First-principles data

Q: What does DFT-LDA give for tin incorporated on the phosphorus sublattice in tetragonal Al<sub>5</sub>P<sub>4</sub>Sb (space group No. 82) (1-in-16 replacement)?
A: The net spin moment of the cell is 0.950 μB and the largest spin moment on one atom is 0.310 μB.

Task: estimate the GGA-PBEsol result for carbon incorporated on the nitrogen sublattice (next to 2 Sc and 4 Y) in monoclinic Y<sub>3</sub>Sc<sub>2</sub>InN<sub>6</sub> (space group No. 10) (1-in-12 replacement) (remark: doubtful).
Answer: net spin moment of the cell 0.115 μB and largest spin moment on one atom 0.047 μB

Q: What does HISS give for a neutral nitrogen self-interstitial in rhombohedral CrTi<sub>2</sub>NbN<sub>4</sub> (space group No. 160) (32-atom supercell) (remark: doubtful)?
A: The net spin moment of the cell is 9.48 μB.

Q: What does M06-SX give for Sb substituting for S (site 1 of 3) in Pb5SnS3Se3 (space group P3m1) (1 in 9) (remark: doubtful)?
A: The net spin moment of the cell is 0.991 μB.

Task: estimate the MS0 result for Nb substituting for Si (site 1 of 2) in SiO2 (space group C2/c) (1 in 18).
Answer: net spin moment of the cell 1 μB and largest spin moment on one atom 0.720 μB

Q: What does HSE give for germanium incorporated on the tungsten sublattice in 2H-tungsten(IV) telluride (1-in-8 replacement) (remark: doubtful)?
A: The net spin moment of the cell is 0.500 μB and the largest spin moment on one atom is 0.170 μB.

Q: What does r²SCAN give for rhenium incorporated on the germanium sublattice in LT-TiPtGe (1-in-8 replacement)?
A: The net spin moment of the cell is 1 μB and the largest spin moment on one atom is 0.496 μB.

Q: What does DFT-LDA give for a neutral Cu vacancy in K2CuP (space group Cmcm) (32-atom cell) (remark: doubtful)?
A: The net spin moment of the cell is 0.001 μB and the largest spin moment on one atom is 0.000 μB.

Q: What does r²SCAN give for a neutral Cl interstitial in Na2ScAgCl6 (space group R3) (30-atom cell)?
A: The net spin moment of the cell is 1 μB and the largest spin moment on one atom is 0.284 μB.

Q: What does r2SCAN+D3(BJ)-ATM give for antimony incorporated on the copper sublattice in cupric molybdate-III (1-in-4 replacement) (remark: not the ground state)?
A: The net spin moment of the cell is 0.000 μB and the largest spin moment on one atom is 0.000 μB.

Task: estimate the rVV10 result for arsenic incorporated on the selenium sublattice (site 2 of 3) in a sheet of PdSe<sub>6</sub>I<sub>2</sub> (1-in-24 replacement).
Answer: net spin moment of the cell 1 μB and largest spin moment on one atom 0.360 μB

Task: estimate the r²SCAN result for strontium incorporated on the potassium sublattice (site 2 of 2) in rhombohedral CsK<sub>2</sub>InCl<sub>6</sub> (space group No. 146) (1-in-6 replacement).
Answer: net spin moment of the cell 1 μB and largest spin moment on one atom 0.359 μB